The band of the Mo-C stretch of C bonded to Mo and O (mixed with the torsion of NH2 bonded to Si; the lower in wavenumber of 2 such; one mode per cell) at the reacting site after the step Mo(CO)6 → Mo(CO)5* + CO on NH2/NH-terminated β-Si3N4(0001) (6.0 NH2 nm⁻², 6.0 NH nm⁻²) (computational cell 1.5 nm² in area) was studied in r²SCAN+rVV10 (remark: the product may have lower forms; less sure, as it couples to atoms that were held), where its share of the assigned vibration in the band equals 68 %.
Within r²SCAN+rVV10, the band of the skeletal bend at N bonded to two C and Hf (mixed with the skeletal bend at Hf bonded to two N and two O; one mode per cell) at the reacting site before the step O-H* + (O)2Hf(NEtMe)2* → (O)3Hf(NEtMe)* + HNEtMe (earlier: Hf(NEtMe)4 binds at O-H and loses NEtMe as HNEtMe, then the grafted group loses NEtMe as HNEtMe to another O-H) on amorphous SiO2 with a surface OH density of 4.1 nm⁻² (computational cell 1.5 nm² in area) (remark: one small patch, and a learned potential made the glass) is found to have a share of the assigned vibration in the band of 40 %.
Within r²SCAN+rVV10, the band of the rock of CH3 bonded to N (mixed with the bend of OH bonded to two Al; antisymmetric N-C stretch of CH3 bonded to N; the 2nd highest in wavenumber of 3 such; 2 modes per cell) at the reacting site after the step O-H* + SiMe2(NMe2)2 → O-SiMe2(NMe2)* + HNMe2 on hydroxyl-terminated α-Al2O3(0001) (15.3 μ-OH/nm²) (computational cell 1.4 nm² in area) (remark: the product may have lower forms) is found to have a share of the assigned vibration in the band of 55 %.
The band of the rock of CH3 bonded to N (mixed with the antisymmetric N-C stretch of CH3 bonded to N; the 3rd highest in wavenumber of 4 such; 5 modes per cell) at the reacting site after the step Hf(NMe2)4 → Hf(NMe2)3* + NMe2* on clean Ir(111) surface (computational cell 1.0 nm² in area) was studied in r²SCAN+rVV10 (remark: the product may have lower forms), where its share of the assigned vibration in the band equals 76 %.
Within r²SCAN+rVV10, the band of the rock of CH3 bonded to C (mixed with the C-C stretch of CH3 bonded to C; the lower in wavenumber of 2 such; one mode per cell) at the reacting site after the step EtSH → SEt* + H* (EtSH dissociates at a bond to H) on bare W(110) (1.1 nm² cell) (remark: the product may have lower forms) is found to have a share of the assigned vibration in the band of 48 %.